DFT results

* Hf₄CN₃ [C2/m], (010) surface, 6.5 Å thick layer: PBE surface formation energy 3.0 J/m^2
* CsRb₃ [Fm-3m], (110) surface, 16.0 Å thick layer: PET-OMAD-S (machine-learned potential) surface formation energy 0.0 J/m^2